Computed values

Ga$_{5}$Sm$_{3}$SiO$_{14}$ (P3, #143), temperature: 300; r²SCAN; phonon thermal conductivity along the c axis at 300 K from r2SCAN Boltzmann transport calculations: 1.73 W/(m K)